Computed values

formula, space group, case, method, remark, result
SiMe3(NMe2) adsorbed on bare zinc-blende ZnS(110), -, "undissociated, 0.82 molecules/nm²", rev-vdW-DF2//r²SCAN+rVV10, the same calculation in r2SCAN+rVV10 missed its lab check, adsorption energy (negative if bound) -0.93 eV
"GaN(0001), with OH on three in four of the top Ga atoms and H₂O on the rest", -, "reaction O-H* + Si2Cl6 → O-Si(SiCl3)Cl2* + HCl (first ligand exchange; SiCl3 = trichlorosilyl), 1.05 nm² slab cell", rev-vdW-DF2//r²SCAN+rVV10, not checked against measurements; a more strongly bound state lies off this path; other bonds change too; the polar slab has an unscreened field, precursor-state adsorption energy before reaction (negative = bound) -0.46 eV
boron nitride, "F4̄3m, cubic", "Znᵢ center, neutral charge state, defect density 1×10²⁰ cm⁻³", PBEsol (partly with r²SCAN force constants) + T-matrix and Boltzmann transport, "the same calculation in r2SCAN missed its lab check; from a small supercell, whose images affect the defect strongly", relative lowering of the 300 K lattice thermal conductivity 75 %; increase in thermal resistivity at 300 K 3.4 m K/kW
α-quartz SiO2, P3221, "Al on Si's site next to a vacancy of O, net spin 0 μB at charge +1 and 1 μB at charge 0, in a metastable form at charge +1", HSE, "it has rearranged away from the named sites; one charge is never the lowest (negative U); other motions may carry the capture; the carrier changes its orbital on the way; one vibration describes it poorly; such barriers missed their lab check, and real ones can be far lower", Marcus activation energy for electron capture by the defect in charge state +1 0.11 eV
H_i point defect near the interface of a-HfO₂ on a-Al₂O₃, -, "2.7 Å deep in the amorphous HfO₂ measured from interface #1, number of bonds: 1 to O for charge +1 e, 2 to Hf for charge -1 e", r²SCAN, one site in one model; includes a wider rearrangement of the stack; its depth differs with its charge; the same calculation in HSE06 missed its lab check, (+1/-1) charge transition level above the a-HfO₂ VBM 2.76 eV
hydroxylated h-La₂O₃(0001) with 10.0 OH/nm², -, "reaction O-AlMeCl* + H2O → O-AlCl(OH)* + CH4 (co-reactant's ligand exchange; following O-H* + AlMe2Cl → O-AlMeCl* + CH4; the grafted Al is bonded to one O and one OH of the surface), 1.20 nm² slab cell", ωB97M-V//r²SCAN+rVV10, r2SCAN+rVV10 missed its lab check on barriers; a higher saddle may lie on the way; the barrier may be largely the molecule's release from another site; the saddle covers only a later part of the step; the saddle covers only part of the step, reverse activation barrier measured from the adsorbed final state 2.16 eV
perovskite BaZrO₃ supercell of 8 formula units with 2 Ba replaced by Gd and another 1 Ba removed, -, "lowest-total-energy arrangement found, relaxed lattice and positions, Pmm2, c ≥ b ≥ a pseudocubic, uniform single domain at 0 K, cell held fixed", LDA, the same calculation in r2SCAN+rVV10 missed its lab check, mean zero-frequency dielectric permittivity ε(0) 29.7; static dielectric tensor component εaa 28.1; static εr along b 29.1; static k value in the c direction 31.9
rutile titanium dioxide, -, "V_{Ti} center, total magnetic moment 1 μB for q = -1 and 0 μB for q = -2, metastable configuration at q = -2", r²SCAN, one charge is never the lowest (negative U); depends on the cell's size; the host also self-traps holes; such energies were too low in their lab check, "vertical excitation energy from the VBM to the defect level, initial charge state -1 2.17 eV"
an N vacancy near the interface of pseudomorphic Al0.5Ga0.5N on GaN(0001), -, "6.1 Å into the Al0.5Ga0.5N from interface 1, the Ga face, (0001), of GaN against Al0.5Ga0.5N, at a site bonded to 2 Al + 2 Ga", TASK, one site in one model; shallow levels aren't counted, "q(EF = E_VBM), GaN 1 e; stable charge state for the Fermi level at the GaN conduction band minimum 0.00 e"
monoclinic ZrO2, P21/c, "Ta on Zr's site next to interstitial O, charge 0, spin 1/2, about C1 symmetry, nucleus: Ta with 7 O at 1.94 to 2.31 Å, part of the defect, 3.73 Å from the atom with the most spin", HSE, transition-metal guests' couplings missed their lab check; this charge is never the stable one; the PAW potential made test molecules' isotropic parts too large; the isotropic part lacks core polarization; in a test radical the isotropic part was over 25% off the all-electron value, A(¹⁸¹Ta) principal component (smallest in magnitude) -0.28 MHz; intermediate-magnitude principal value of the ¹⁸¹Ta hyperfine coupling tensor -0.67 MHz; tantalum-181 principal hyperfine parameter of greatest magnitude -1.09 MHz
the aqueous oxidation of the Ge-Ge bond of GeH2(GeH3)-GeH3 (a cluster model of germanium) by HO2⁻, -, "4 further explicit waters, etchant at 1 mol/L, one-step oxidation", LC-ωPBE-D3(BJ)/SMD//B3LYP-D4, this method missed its lab check; the change with temperature is unreliable; ωB97M-V's barriers for Ge and SiGe are far above those from measured etch rates, "log10 k (Eyring, per bond, k in s⁻¹, 80 °C, 1 M etchant) -10.9"
"short-circuited metal-insulator-metal stack (metal: Pt(111), insulator: wurtzite Al₀.₆₇Sc₀.₃₃N(0001))", -, "8 cation planes thick, ordered alloy with zigzag chains of the rarer cation, fcc Pt strained to fit the film, abrupt single-domain model, with Al in place of the metal of the electrode's first plane at its top interface", PBEsol on r²SCAN+rVV10 geometries, not checked against measurements; an electrode reconstructed, ferroelectric modulation of the two-interface mean electron barrier (P↑ minus P↓) -0.55 eV; energy per unit area for upward polarization relative to downward 3.64 J/m²
amorphous Ga-Zn-O with Ga:Zn = 2:1, -, "Ga atom (bonded to 4 O; 3.52 Å from the defect) at an O vacancy holding one H (charge -1; as H on metal; the missing O was bonded to 3 Ga; nearest metals Ga at 1.7 Å, Ga at 1.8 Å, Ga at 2.2 Å, Zn at 2.9 Å and Ga at 3.1 Å)", LAK on r²SCAN geometries, such values missed their lab check; a learned potential made the glass; metals trap two of the electrons, ⁷¹Ga quadrupolar coupling constant C_Q 14.0 MHz
reaction W(C6H6)2(g) + 5 SiH2Cl2(g) → WSi2(s) + 3 SiCl2(g) + 6 C2H2(g) + 3 H2(g) + 4 HCl(g), -, -, CCSD(T) with measured sublimation enthalpies and rev-vdW-DF2's formation energy of the solid, -, ΔH(298 K) of reaction 16.53 eV
aqueous cleavage of the Si-Si bond of SiH(OH)-SiH2 in the ring SiH(OH)(SiH2)5 (a cluster model of amorphous silicon) by water, -, "pure water, 3 explicit water molecules added, direct reaction, no adduct formed", r²SCAN-D4/SMD//B3LYP-D4, this method missed its lab check; the change with temperature is unreliable, log10 of the Eyring rate constant per bond (s⁻¹) in pure water at 80 °C -1.6; log10 of the Eyring rate constant per bond (s⁻¹) in pure water at 160 °C -0.6
vapor-phase oxidative addition (OA) step Co(CO)₃ + CH₃OH → CoH(CH₃O)(CO)₃, -, -, ωB97M-V//ωB97X-D3(BJ), -, Eckart-barrier tunneling enhancement factor at the highest saddle point at 100 °C 2; Eckart-barrier tunneling enhancement factor at the highest saddle point at 200 °C 1.5; Eckart-barrier tunneling enhancement factor at the highest saddle point at 300 °C 1.3; Eckart-barrier tunneling enhancement factor at the highest saddle point at 400 °C 1.2